Simulation summary

r2SCAN-D4/SMD//B3LYP-D4 run on H3PO4/H3O⁺ etching step on Si(OH)2-O in the Si(OH)2O(SiH2O)3 ring model of SiO2, cleaving its Si-O bond in water, 3 more waters included explicitly, 1 mol dm⁻³ etchant with its components already associated, proceeds associatively (remark: this method missed its lab check; in ωB97M-V/SMD it lies below a neighboring minimum, so is no barrier from that side) finished: ΔG of TS2 vs. separated reactants (H transfer, 25 °C) = 58.0 kJ/mol
r2SCAN+rVV10 run on HfO2 in the tetragonal P42/nmc structure with Se substituted on 1.56% of the anion sites, variable-cell relaxation to zero stress, Hf32O63Se supercell (remark: the tetragonal cell is distorted, and is tetragonal only on average) finished: effective number of nearest neighbors of Hf = 6.3, mean bond length around Hf = 2.124 Å, effective number of nearest neighbors of O = 3.2, mean bond length around O = 2.125 Å, effective number of nearest neighbors of Se = 3.9, mean bond length around Se = 2.567 Å
ωB97X-D3(BJ) run on gaseous Hf(iPr)(NMe2)3⁺, doublet, cation of: tris(dimethylamido)(isopropyl)hafnium finished: center–ligand internuclear distance R(Hf–C) = 2.500 Å, center–ligand internuclear distance R(Hf–N) = 1.995 Å, C-Hf-N bond angle (min.) = 104 deg, maximum bond angle θ(C-Hf-N) = 109 deg, smallest N–Hf–N bond angle = 112 deg, max. bond angle N-Hf-N = 113 deg
r2SCAN+rVV10//rev-vdW-DF2 run on platinum film growth reaction PtF6(g) + 3 SiH(CH3)3(g) → Pt(s) + 3 SiF(CH3)3(g) + 3 HF(g) (remark: this method missed its lab check, putting depositions too far uphill) finished: reaction energy (electronic) = -13.19 eV, free energy change of the reaction at 200 °C, 1 bar of each gas = -14.31 eV, free energy change of the reaction at 300 °C, 1 bar of each gas = -14.57 eV, free energy change of the reaction at 400 °C, 1 bar of each gas = -14.84 eV
harmonic transition-state theory on optB88-vdW//rev-vdW-DF2 run on O3* dissociation to O2* + O* on CH2CHCHCH2/Ru(0001) with 2.0 CH2CHCHCH2 species/nm², lateral cell area: 1.02 nm² (remark: the same calculation in rev-vdW-DF2 missed its lab check on clean surfaces' barriers; an adsorbed state may be short-lived; no saddle, as the path falls straight to the products; may be too fast, as any rise to the separated fragments isn't counted; a reactant or product has no intact minimum; further bonds break past the saddle) finished: base-10 logarithm of the per-site reverse rate constant in s⁻¹ at 300 °C and unit coverages = -12.3
DD-PBE0 on HSE06 geometries run on monoclinic HfO2 (P21/c), W on Hf's site next to interstitial H, charge +1, spin 1, about C1 symmetry, nucleus: W with 7 O at 2.01 to 2.19 Å, part of the defect and with the most spin (remark: transition-metal guests' couplings missed their lab check; much of the isotropic part may be the PAW potential's error; the PAW potential made test molecules' isotropic parts too large; the orbital term is left out, and may be large; the isotropic part lacks core polarization) finished: tungsten-183 isotropic HFCC = -198 MHz
PBEsol run on clean Si0.25Ge0.75(001)-2×1, band of the Si-H stretch of SiH bonded to two Cl and Si (one mode per cell) at the reacting site after the step SiH2Cl2(g) → SiHCl2* + H* (at the two atoms of one dimer (bare Si and bare Si)), A_cell = 2.5 nm² (remark: not checked against measurements; the product may have lower forms) finished: IR band intensity per simulation cell (electric field along the surface normal) = 1.2 km/mol
PBEsol on HSE06 geometries run on c-Si, Au–Ga defect pair (Au_{Si}–Ga_{Si}), spin-1/2 center with charge -1, near-Cs symmetry finished: total gold spin population = 0.15 electrons, total gallium spin population = 0.01 electrons, total silicon spin population = 0.83 electrons